First-principles data

* Cu₂CdGeSeS₃ (space group Cm): DFT-r2SCAN one-dimensional rms displacement of Cu atoms at 298 K 0.130 Å, one-dimensional rms displacement of Cd atoms at 298 K 0.123 Å, one-dimensional rms displacement of Ge atoms at 298 K 0.089 Å, one-dimensional rms displacement of Se atoms at 298 K 0.100 Å, one-dimensional rms displacement of S atoms at 298 K 0.099 Å
* Y₂NiAuAl₄ (space group Amm2): DFT-r2SCAN V_zz at the Au nucleus 15.7 ×10²¹ V/m², EFG asymmetry parameter η at the Au site 0.12
* interface of In₀.₈₇₅Ga₀.₁₂₅As₀.₂₅P₀.₇₅ with In₀.₂₅Al₀.₇₅P₀.₆₂₅Sb₀.₃₇₅, (001) orientation, at the in-plane lattice constant of InP: HSE06 + SOC (remark: the electron barrier from the first layer into the second and hole barrier from the first layer into the second missed their lab checks) conduction band offset ΔE_c (positive if lower in In₀.₈₇₅Ga₀.₁₂₅As₀.₂₅P₀.₇₅) 0.600 eV
* AlSb(110) [F4̄3m] on top of GeO₂(101̄1) [P3₁21]: r2SCAN+rVV10 ideal work of separation (W_sep) 1.05 J m⁻², interface dipole potential step ΔV -0.32 eV
* interface of AlAs₀.₅P₀.₃₁₂₅Sb₀.₁₈₇₅ with InAlP (In content 43.75%), (001) orientation, at the in-plane lattice constant of GaAs: HSE06 + SOC (remark: the electron barrier from the first layer into the second and hole barrier from the first layer into the second missed their lab checks) conduction band offset ΔE_c (positive if lower in AlAs₀.₅P₀.₃₁₂₅Sb₀.₁₈₇₅) 0.142 eV
* YMn₃(BO₃)₄ (space group R3): r2SCAN + SOC magnetic anisotropy constant K 0.17 MJ/m³, E_MAE 0.071 meV per magnetic atom, magnetic anisotropy field H_K 0.61 T, hardness parameter κ 0.66, theoretical (BH)_max 99 kJ/m³
* Na₂Li₂IrO₄ (space group C2/m): r2SCAN shifted to the HSE06 gap real refractive index (589 nm) 1.55
* MnFe₅Co₆ (space group Immm): r2SCAN + SOC Mn orbital magnetic moment (spin quantization axis along c) 0.014 Bohr magnetons, μ_orb of Mn (spins ∥ b) 0.014 Bohr magnetons